DFT results

PbZrO3 (Pbam), molybdenum atom occupying a zirconium lattice site; r2SCAN meta-GGA (remark: this charge state isn't settled); d_NN(Mo–O) at q = -4 2.08 Å; off-centre displacement of the Mo atom at charge -4 0.02 Å
rhombohedral BaTiO3 (R3m), Mo on Ba's site; DD-RSH-CAM (remark: this charge state isn't settled); d_NN(Mo–O) at q = +1 1.96 Å; off-centre displacement of the Mo atom at charge +1 0.94 Å; d_NN(Mo–O) at q = -2 1.96 Å; off-centre displacement of the Mo atom at charge -2 1.11 Å